Calculations on ordered Cd0.5Hg0.5IrO3 (space group #38) with DFT (LDA) (remark: doubtful: it includes the strain energy of another functional's geometry) yield an enthalpy of mixing ΔH_mix from the Cmcm end members CdIrO3 and HgIrO3 of -3.177 meV per atom.